GGA-PBE predicts that the (1 1 0) zinc-blende CdSe surface (6.5 Å slab) has an EA of 4.19 eV. As measured, CdSe (hexagonal, P63mc) has an electron affinity of 4.95 eV.

HSE06 predicts that a (110) film of YScN2 (about 10 Å thick ({100} on the underlying cubic axes), with In for the outermost Y) has an IP of 4.51 eV.

r²SCAN gives CaBe2Ge2 (P4/nmm) (remark: doubtful: it includes the strain energy of another functional's geometry) an E_f of -0.30 eV atom⁻¹.

GGA-PBE predicts that the (1 0 0) tetragonal In2GaSb3 surface (I-4m2, #119) (6.9 Å slab) has a surface energy per unit area of 0.40 J m⁻².

GGA-PBEsol predicts that V_{Mg}[0] (4-fold site) in hexagonal Mg2Ti3O8 (P63mc, #186) (26-atom cell, μi = μi(pure element)) has a defect formation enthalpy ΔHf of 8.36 eV.

GGA-PBE predicts that ScYAlN3 (Cc) has an average volume per atom of 13.9 A^3/atom.

HSE06@PBE predicts that HfZrO4 (P21) has a calculated VBM–CBM gap of 5.68 eV.

PBE+D3(BJ) predicts that the (0 1 0) monoclinic Ga6PAs5 surface (Cm, #8) (6.1 Å slab) (remark: doubtful: it includes the strain energy of another functional's geometry) has a surface energy per unit area of 0.85 J m⁻².